Computed values

crystal & symmetry & system & functional & result & experimental value \\
\hline
CaCu4P2 & R-3m & - & DFT (PBEsol) & C33 148.8 GPa; C44 36.21 GPa; Poisson's ratio (Voigt–Reuss–Hill average) 0.346; aggregate compressional wave velocity V_P 5.095 km s⁻¹; polycrystalline transverse sound velocity 2.471 km s⁻¹; Θ_D (elastic) 340.3 K & - \\
HfTaNbC3 & P3m1 & - & DFT (PBEsol) & C33 548.6 GPa; C44 249.3 GPa; intraband plasma frequency ω_p (isotropic average) 5.768 eV; Drude ħω_p (ab-plane component) 5.924 eV; c-axis Drude plasma frequency 5.444 eV; direction-averaged ρλ 11.03 10⁻¹⁶ Ω m² & - \\
LaAg2Ga2 & I4/mmm & - & DFT (PBEsol) & C33 118.9 GPa; C44 40.18 GPa; Poisson's ratio (Voigt–Reuss–Hill average) 0.331; aggregate compressional wave velocity V_P 4.058 km s⁻¹; polycrystalline transverse sound velocity 2.039 km s⁻¹; Θ_D (elastic) 249.1 K & - \\
SrAg2GaGe & I4mm & - & DFT (r2SCAN) & C33 106.9 GPa; C44 34.96 GPa; Poisson's ratio (Voigt–Reuss–Hill average) 0.296; aggregate compressional wave velocity V_P 3.980 km s⁻¹; polycrystalline transverse sound velocity 2.141 km s⁻¹; Θ_D (elastic) 255.6 K & - \\
CdZnSi2As4 & I-4 & - & PBE0 & C33 104.9 GPa; C44 54.93 GPa; Poisson's ratio (Voigt–Reuss–Hill average) 0.260; aggregate compressional wave velocity V_P 5.129 km s⁻¹; polycrystalline transverse sound velocity 2.921 km s⁻¹; Θ_D (elastic) 341.0 K & - \\
AgNiIn3 & P3m1 & - & DFT (PBEsol) & C33 188.2 GPa; C44 38.06 GPa; intraband plasma frequency ω_p (isotropic average) 5.313 eV; Drude ħω_p (ab-plane component) 5.662 eV; c-axis Drude plasma frequency 4.535 eV; direction-averaged ρλ 16.38 10⁻¹⁶ Ω m² & - \\
Ti4W & I4/m & - & DFT (PBEsol) & C33 230.6 GPa; C44 52.01 GPa; Poisson's ratio (Voigt–Reuss–Hill average) 0.336; aggregate compressional wave velocity V_P 5.061 km s⁻¹; polycrystalline transverse sound velocity 2.518 km s⁻¹; Θ_D (elastic) 331.5 K & - \\
Pd5Zn & P-62m & - & DFT (PBEsol) & C33 279.5 GPa; C44 42.97 GPa; intraband plasma frequency ω_p (isotropic average) 3.764 eV; Drude ħω_p (ab-plane component) 4.097 eV; c-axis Drude plasma frequency 2.990 eV; direction-averaged ρλ 12.27 10⁻¹⁶ Ω m² & - \\
Zr2Co3Al & R-3m & - & DFT (PBEsol) & C33 290.3 GPa; C44 57.72 GPa; Poisson's ratio (Voigt–Reuss–Hill average) 0.299; aggregate compressional wave velocity V_P 6.135 km s⁻¹; polycrystalline transverse sound velocity 3.283 km s⁻¹; Θ_D (elastic) 453.9 K & - \\
LaYAl2 & P4/mmm & - & DFT (PBEsol) & C33 87.64 GPa; C44 59.65 GPa; intraband plasma frequency ω_p (isotropic average) 3.527 eV; Drude ħω_p (ab-plane component) 3.665 eV; c-axis Drude plasma frequency 3.234 eV; direction-averaged ρλ 23.11 10⁻¹⁶ Ω m² & - \\
SrPbSO6 & P312 & - & DFT (PBEsol) & C33 109.8 GPa; C44 36.84 GPa; Poisson's ratio (Voigt–Reuss–Hill average) 0.316; aggregate compressional wave velocity V_P 5.129 km s⁻¹; polycrystalline transverse sound velocity 2.660 km s⁻¹; Θ_D (elastic) 373.4 K & - \\
tetragonal ZrO2 & - & under 10 GPa pressure & DFT (PBEsol) & C33 408.9 GPa; C44 59.10 GPa; Poisson's ratio (Voigt–Reuss–Hill average) 0.314; aggregate compressional wave velocity V_P 7.664 km s⁻¹; polycrystalline transverse sound velocity 3.989 km s⁻¹; Θ_D (elastic) 605.2 K & ZrO2 (phase not stated) at ambient pressure: longitudinal speed of sound 7020 m/s (ceramic, sample density 5.70 g/cm3), transverse speed of sound 3660 m/s (ceramic, sample density 5.70 g/cm3); ZrO2 (tetragonal, P42/nmc) at ambient pressure: Poisson's ratio 0.31 (TZP ceramic) \\